formula, symmetry, method, remark, energy difference ΔE with respect to the F-43m ordered configuration [meV/atom]
VCoGe, P-43m, LAK, doubtful: it includes the strain energy of another functional's geometry, 304.6